At the HSE06 on r²SCAN geometries level, an O atom (neighbours Ga at 1.91 Å (which has 4 O), In at 1.99 Å (4 O), In at 2.04 Å (5 O); 2.8 Å from the defect) at an O vacancy holding one H (charge +1; as H on metal; the missing O was bonded to 2 In and 1 Ga; nearest metals Ga at 1.8 Å, In at 2.3 Å, In at 2.7 Å, Zn at 3.2 Å and In at 3.5 Å) in reduced-density amorphous InGaZnO<sub>4</sub> (ρ = 4.75 g cm⁻³) (remark: such values missed their lab check; a learned potential made the glass) shows a ¹⁷O quadrupolar coupling constant C_Q of 5.49 MHz and an electric field gradient asymmetry parameter of 0.38.
According to transition-state theory on ωB97M-V//r²SCAN+rVV10, bis(ethylbenzene)molybdenum adsorbed on a full inhibitor layer of bis(dimethylamino)dimethylsilane (bound by SiMe2(NMe2)2 + H* → SiC4H12N* + C2H7N; 2.1 per nm²), less one molecule per cell, on non-crystalline SiO<sub>2</sub> with 4.1 surface OH groups per square nanometer (1.45 nm² cell) (remark: not checked against measurements; one patch of a glass that a learned potential made; the reference layer relaxed to a lower form; the slab has a lower form; with estimated vibrations) has an Arrhenius activation energy of molecular desorption at 250 °C of 0.94 eV, a log10[k<sub>des</sub>,mol (s⁻¹)] at 150 °C of 7.2, a log10[k<sub>des</sub>,mol (s⁻¹)] at 250 °C of 9.4 and a log10[k<sub>des</sub>,mol (s⁻¹)] at 350 °C of 10.8.
At the ωB97M-V without VV10//ωB97X-D3(BJ) level, gaseous RuOI (name: iodooxoruthenium) (remark: not checked against measurements; a ground state's spin is unsure) shows an isotropic static electronic polarizability of 11.8 Å³.
According to hybrid DFT (HSE06), a vacancy–vacancy defect pair (V<sub>O</sub>–V<sub>O</sub>) in monoclinic hafnium dioxide in P2<sub>1</sub>/c (charge -3, spin 1/2, on the O site with 4 Hf at a mean 2.20 Å and the O site with 4 Hf at a mean 2.20 Å, about Ci symmetry) has an integrated spin density summed over all Hf sites of 0.75 electrons and an integrated spin density summed over all O sites of 0.25 electrons.
At the rev-vdW-DF2 level, the reaction Mo((CH3)3CN)2(N(CH3)2)2* → Mo((CH3)3CN)2(CH3NCH2)(N(CH3)2)* + H* on Mo(110) precovered with 4.6 O per nm² (1.75 nm² cell) (remark: this method missed its lab check on clean surfaces' barriers) shows a transition-state energy relative to the adsorbed reactant of 0.44 eV, a TS energy vs. gas-phase reactant of -3.65 eV and a transition-state energy relative to that on the clean surface, both referenced to the gas phase of 0.61 eV.
At the DFT-PBEsol level, the twin boundary on the (-401) plane of β-Ga<sub>2</sub>O<sub>3</sub> (remark: from thin grains and few k-points, so it can be tenths of an eV off; the two grains' band edges are offset, which narrows the gap) shows a highest occupied level relative to the bulk valence band maximum of 0.25 eV and a lowest unoccupied level minus the bulk CBM of -0.06 eV.
According to r²SCAN+rVV10, AlEt3 adsorbed on a free monolayer of WSe2 (coverage 0.66 per nm², intact) (remark: not checked against measurements; counts from the monomer, though the vapour can be largely dimers) has an adsorption energy, defined as E(adsorbate/surface) − E(surface) − E(free adsorbate) of -0.75 eV.
At the optB88-vdW on rev-vdW-DF2 geometries level, an ordered monolayer of the phosphonic acid C12H24F3O3P (R-PO(OH)2 → RPO3H* + H*, R = 12,12,12-trifluorododecyl, H* on a surface anion) on adsorbate-free α-Al<sub>2</sub>O<sub>3</sub>(0001) (remark: not checked against measurements; a small difference, which magnifies errors; at one density or more, protons moved, so the layer isn't quite the equation's product; at one density or more, includes a rearrangement of the surface) shows a reaction energy ΔE<sub>r</sub> per molecule inserted into the monolayer (from 2.56 to 3.41 molecules/nm², negative if downhill) of -3.5 eV.